Simulation summary

We ran PBEsol on O substituting for Si in an off-center position in orthorhombic HfSi2 (space group Cmcm) (4c silicon site, first neighbor another silicon atom 2.39 Å away) (remark: not checked against measurements) and found that its E_f − E_f,min for O sites, Hf-rich limit bounded by zero native defect formation energy is 0.00 eV, its E_f − E_f,min for O sites, Si-rich limit bounded by zero native defect formation energy is 0.87 eV and its relative formation energy of O (most stable site = 0) at chemical potentials midway between the two limits is 0.00 eV.